HSE06 gives the Al_Hf-Cu_i complex in m-HfO2 (charge +1, spin 1/2, about C1 symmetry, nucleus: Hf with 7 O at 2.07 to 2.22 Å and 1 Cu at 2.69 Å, 2.69 Å from the atom with the most spin) (remark: hardly checked against measurements for such a metal; the isotropic part lacks core polarization) a ¹⁷⁷Hf HFC principal value Aii (lowest in magnitude) of -3.66 MHz, a hafnium-177 hyperfine interaction tensor eigenvalue with the middle absolute value of -3.97 MHz and a ¹⁷⁷Hf principal hyperfine coupling constant (largest in magnitude) of -4.43 MHz.